* Zr6CN5 (131) surface in C2/m, monoclinic: the study of adsorption in HSE06+D4 (starting from r2SCAN's structures) HSE06-D4 adsorption energy of CO -1.09 eV